Compound & Space group & Case & Theory & (+/2+) thermodynamic transition level above the valence band edge [eV] & (+/2+) thermodynamic transition level below the conduction band edge [eV] & (0/+) thermodynamic transition level above the valence band edge [eV] & (0/+) thermodynamic transition level below the conduction band edge [eV] \\
\hline
Ca2B6O11 & P21/c & native Ca interstitial (Ca_i) & r2SCAN with HSE06 band edges & 4.88 & 2.64 & 5.55 & 1.97 \\